First-principles data

| formula | system | functional | remark | result |
|---|---|---|---|---|
| OH-covered m-HfO₂(-111) (terminal hydroxyls: 2.3 nm⁻², bridging hydroxyls: 2.3 nm⁻²) | reaction O-[C3H9Si]* + MoO2Cl2 → O-MoOCl2(O[C3H9Si])* at a full inhibitor layer of (dimethylamino)trimethylsilane (bound by SiMe3(NMe2) + H* → SiC3H9* + C2H7N; 3.1 per nm²), less one molecule per cell,, 1.31 nm² periodic slab model | ωB97M-V//r2SCAN+rVV10 | not checked against measurements; a higher saddle may lie on the way; the reference layer relaxed to a lower form | apparent activation energy relative to the separated reactants -1.07 eV; activation barrier relative to the adsorbed state 1.02 eV |
| bare Mo(110) | H2 adsorbed on a full inhibitor layer of methanesulfonic acid (bound by MeSO3H → CH3SO3* + ½ H2; 5.9 per nm²), 1.54 nm² cell, gas at 10 Pa | transition-state theory on optB88-vdW//r2SCAN+rVV10 | r2SCAN+rVV10 missed its lab check on layers' densities and losses | base-10 logarithm of the equilibrium fractional coverage of the intact adsorbate at 250 °C, without reactions -9.4 |
| bare TiN(100) | reaction W(CO)6 → W(CO)5* + CO* at a full inhibitor layer of aniline (bound by aniline → C6H6N* + ½ H2; 4.5 per nm²), 1.78 nm² cell, gas at 10 Pa | transition-state theory on optB88-vdW//r2SCAN+rVV10 | not checked against measurements; an unconfirmed saddle; its electronic state is in doubt; the product can fall back, so it assumes a further step that takes 1 s; with estimated vibrations | base-10 logarithm of the per-site net rate in s⁻¹ at 150 °C, assuming no competing reactions -24.9; base-10 logarithm of the per-site net rate in s⁻¹ at 250 °C, assuming no competing reactions -22.8; base-10 logarithm of the per-site net rate in s⁻¹ at 350 °C, assuming no competing reactions -21.6 |
| Si(110), with one H on each top Si atom | reaction Ge2H6 → GeH2(GeH3)* + H* (opening one of the surface's Si-Si bonds), 1.25 nm² cell | r2SCAN+rVV10 | not checked against measurements; other bonds change too | energy change of reaction from isolated reactants to adsorbed products 0.64 eV |
| clean Ru(0001) | dimethylbis(methylcyclopentadienyl)hafnium adsorbed on a full inhibitor layer of aniline (bound by aniline → C6H6N* + ½ H2; 1.9 per nm²), less one molecule per cell,, surface cell area 1.57 nm², p = 10 Pa | transition-state theory on r2SCAN+rVV10 | not checked against measurements; with estimated vibrations | base-10 logarithm of the equilibrium fractional coverage of the intact adsorbate at 250 °C, without reactions 0.0 |
| clean Pt(111) | reaction Ru(tmm)(CO)3 → Ru(tmm)(CO)2* + CO* (Ru(tmm)(CO)3 = tricarbonyl(trimethylenemethane)ruthenium) at a full inhibitor layer of 3-hexyne (bound by hexyne → C6H9* + ½ H2; 3.0 per nm²), less one molecule per cell,, 1.67 nm² periodic slab model | r2SCAN+rVV10 | - | Bader partial charge on the reacting Pt atom in the transition-state structure 0.08 e; Bader partial charge on the reacting Ru atom in the transition-state structure 0.73 e; Bader partial charge on the reacting C atom in the transition-state structure 1.01 e |
| amorphous TiO2 with 4.1 OH per nm², carrying the product of O-H* + Ru(dmpd)2 → O-Ru(dmpd)* + Hdmpd | H2 adsorbed, 1.46 nm² cell | transition-state theory on optB88-vdW//r2SCAN+rVV10 | not checked against measurements; one patch of a glass that a learned potential made; the precursor's own reaction is doubtful | Ea(molecular desorption, 250 °C) in the Arrhenius rate law 0.27 eV; log10 of the first-order rate constant for molecular desorption in s⁻¹ at 150 °C 12.1; log10 of the first-order rate constant for molecular desorption in s⁻¹ at 250 °C 12.7; log10 of the first-order rate constant for molecular desorption in s⁻¹ at 350 °C 13.1 |
| amorphous Si3N4 with 4.3 NH2 and 4.3 NH per nm², carrying the product of N-H* + Ru(acac)2(CO)2 → N-Ru(acac)(CO)2* + Hacac | H2 adsorbed, 2.33 nm² periodic slab model | r2SCAN+rVV10 | one patch of a glass that a learned potential made; the precursor's own reaction is doubtful; the slab has a lower form | adsorption-induced change in cell dipole moment, positive with the positive end outward 0.21 e Å; shift in the adsorption energy due to zero-point vibrations 0.16 eV; entropy of adsorption in the harmonic approximation at 250 °C and 1 bar -121 J/(mol K) |
| w-CoO(0001) with a bridging OH density of 5.7 × 10¹⁴ cm⁻² (Co native oxide model) | reaction C4H9O3P* + H* + H2O → BuPO3H2 + OH* at a full inhibitor layer of butylphosphonic acid (bound by BuPO3H2 → PC4H10O3* + H*; 2.8 per nm²), surface cell area 1.40 nm², p = 10 Pa | transition-state theory on rev-vdW-DF2//r2SCAN+rVV10 | r2SCAN+rVV10 missed its lab check on layers' densities and losses; a higher saddle may lie on the way; an unconfirmed saddle; includes a rearrangement of the surface; this method nearly closes the oxide's gap; with estimated vibrations | activation energy of the reaction from the adsorbed state, from the local Arrhenius slope at 250 °C 1.33 eV; common logarithm of the forward reaction rate coefficient (per second, from the adsorbed state) at 250 °C 2.6 |
| H-covered Si₀.₅Ge₀.₅(100)-(2×1) in which both atoms of every dimer carry one H each | reaction Ge-H* + MoO2Cl2 → Ge-(MoO2Cl2·H)*, 1.22 nm² periodic slab model | r2SCAN+rVV10 | this method missed its lab check on barriers; one random arrangement of the alloy | activation barrier relative to the adsorbed state 0.98 eV; apparent activation energy relative to the separated reactants 0.51 eV |
| amorphous SiO₂ film surface with an areal OH density of 4.1/nm² | reaction O-[C3H9Si]* + LaCp3 → O-La(C5H5)2* + [C3H9Si]C5H5 (LaCp3 = tris(cyclopentadienyl)lanthanum) at a full inhibitor layer of (dimethylamino)trimethylsilane (bound by SiMe3(NMe2) + H* → SiC3H9* + C2H7N; 2.8 per nm²), surface cell area 1.45 nm², p = 10 Pa | transition-state theory on rev-vdW-DF2//r2SCAN+rVV10 | not checked against measurements; a higher saddle may lie on the way; from a constrained structure, not a true saddle; one patch of a glass that a learned potential made; the slab has a lower form; the true top may be higher; with estimated vibrations | common logarithm of the forward reaction rate coefficient (per second, from the adsorbed state) at 250 °C -11.8; log10 kr (reverse reaction, kr in s⁻¹) at 250 °C 4.4; log10 of the reactive sticking probability at 250 °C -23.2 |
| clean Cu(111) | reaction [C4H9S]* + SiH(NMe2)3 → NMe2* + [C4H9S]SiH(NMe2)2 (SiH(NMe2)3 = tris(dimethylamino)silane) at a full inhibitor layer of butanethiol (bound by BuSH → C4H9S* + ½ H2; 6.1 per nm²), 1.48 nm² periodic slab model | r2SCAN+rVV10 | not checked against measurements; a surface atom is drawn up, over an unknown barrier; an inhibitor lifts off the surface, over an unknown barrier; from a constrained structure, not a true saddle | apparent activation energy relative to the separated reactants 5.10 eV; activation barrier relative to the adsorbed state 5.52 eV |
| bare TaN(100) (cubic, distorted) | reaction Hf(NEtMe)4 → C12H31HfN4* + H* (by C-H scission, with the H going to the surface's N; Hf(NEtMe)4 = tetrakis(ethylmethylamido)hafnium), 1.54 nm² periodic slab model | optB88-vdW//r2SCAN+rVV10 | r2SCAN+rVV10 missed its lab check on barriers; a structure isn't fully relaxed; its electronic state is in doubt; the ideal slab's distortion is peculiar to this cell | activation barrier relative to the adsorbed state 1.05 eV; apparent activation energy relative to the separated reactants -2.38 eV |
| amorphous WO₃ with 4.1 OH/nm² (model of the native oxide on W) | reaction C5H13O3Si* + H* → C5H14O3Si at a full inhibitor layer of trimethoxy(propyl)silane (bound by Si(nPr)(OMe)3 + H* → SiC5H13O2* + CH4O; 2.0 per nm²), 1.46 nm² periodic slab model | transition-state theory on ωB97M-V//r2SCAN+rVV10 | r2SCAN+rVV10 missed its lab check on layers' densities and losses; one patch of a glass that a learned potential made; other bonds change too; the reference surface relaxed to a lower form | Ea,des of the gaseous product at 250 °C (Arrhenius) 1.82 eV; log10 of the first-order rate constant for desorption of the gaseous product in s⁻¹ at 250 °C 2.9 |
| bare W(110) | reaction [C6H5N]H* + Mo(NtBu)2(NMe2)2 → [C6H5N]Mo(NtBu)2(NMe2)* + HNMe2 (Mo(NtBu)2(NMe2)2 = bis(tert-butylimido)bis(dimethylamido)molybdenum) at a full inhibitor layer of aniline (bound by aniline → C6H6N* + ½ H2; 2.7 per nm²), 1.48 nm² cell | optB88-vdW//r2SCAN+rVV10 | not checked against measurements | energy change of reaction from isolated reactants to adsorbed products -1.38 eV; overall reaction energy, separated reactants to separated products -0.69 eV |
| OH-terminated wurtzite ZnO(0001) with a bridging hydroxyl density of 5.6 nm⁻² | reaction Hf(NMe2)4 → Hf(NMe2)3* + NMe2* (Hf(NMe2)4 = tetrakis(dimethylamido)hafnium) at a full inhibitor layer of aniline (bound by aniline + OH* → C6H6N* + H2O; 4.9 per nm²), less one molecule per cell,, surface cell area 1.44 nm², p = 10 Pa | transition-state theory on r2SCAN+rVV10 | not checked against measurements; from a constrained structure, not a true saddle; the final products' energy is unknown; the polar slab has an unscreened field; with estimated vibrations | base-10 logarithm of the per-site net rate in s⁻¹ at 150 °C, assuming no competing reactions -45.6; base-10 logarithm of the per-site net rate in s⁻¹ at 250 °C, assuming no competing reactions -38.4; base-10 logarithm of the per-site net rate in s⁻¹ at 350 °C, assuming no competing reactions -33.4 |